DFT (r2SCAN) run on NaLa2TaO6 (P21/c), +3% shear strain between [010] and [001] (remark: doubtful) finished: mean electron effective mass = 2.49 m_e
DFT (PBEsol) run on SnPbGe4Si10 (Amm2), +0.75% biaxial strain in the (010) plane (remark: doubtful: the gap is so narrow that the bands may be inverted) finished: mean electron effective mass = 0.22 m_e
DFT (PBEsol) run on Zn2LuSbO6 (C2/m) finished: mean electron effective mass = 0.25 m_e
DFT (r2SCAN) run on SiGeS4 (I-4), -2% equibiaxial strain in (100) finished: mean electron effective mass = 0.86 m_e
mBJ run on SnGe2SiO8 (Cmmm), -0.8% uniaxial strain along [010] finished: mean electron effective mass = 0.33 m_e
DFT (PBEsol) run on Ba2AuN (R-3m) finished: mean electron effective mass = 0.20 m_e
r²SCAN+rVV10 run on Th2NAsO (Cm) finished: mean electron effective mass = 0.73 m_e
DFT (r2SCAN) run on CsRbBr2Cl4 (R-3m) finished: mean electron effective mass = 1.17 m_e
r²SCAN+SOC run on CaBeSbH (P3m1) finished: mean electron effective mass = 0.47 m_e
r²SCAN+D4 run on C4H11NO2 (P2_1/c) finished: mean electron effective mass = 1.14 m_e
PBEsol+D3 run on CS2 (Cmce), at a pressure of 0.5 GPa finished: mean electron effective mass = 1.18 m_e
mBEEF run on C6H28N6S6Ge2 (P-1) (remark: doubtful) finished: mean electron effective mass = 2.45 m_e